compound, symmetry, case, method, remark, result
CaLi2I4, P4_122, -, r2SCAN, -, E_f -1.58 eV per atom
Si3As4, P-43m, -, HSE06, -, calculated direct band gap 1.02 eV
Ga4Co2Mn, R-3m, (01-12) facet, r2SCAN, -, work function Φ 4.31 eV
NiTh2P2, P6_3/mmc, "(10-13) facet, without spin polarization", r2SCAN, -, work function Φ 3.33 eV
Li4Mn3O8, C2/m, -, r2SCAN+U, the magnetic order is undecided, highest magnetic moment on any atom 2.62 μ_B; saturation magnetization 0.79 T; energy gain of the FM state over the most stable alternative spin configuration 0.0 meV per magnetic atom
Fe2O(SO4)2, C2/m, -, r2SCAN+U, -, B0 45 GPa
FeTiGe, P-62m, -, r2SCAN, -, B0 144 GPa
TiMgN2, R-3m, -, r2SCANh, -, net spin moment 0.00 μB per atom
CrBa3O5, I4/mcm, -, HSE06, -, calculated direct band gap 3.24 eV
Zr5Te4, I4/m, -, r2SCAN, -, net spin moment 0.00 μB per atom
MgZn3S4, I-42m, -, HSEsol, -, net spin moment 0.00 μB per atom
ScNi4Ag3O12, Im-3, -, r2SCAN, -, E_f -1.03 eV per atom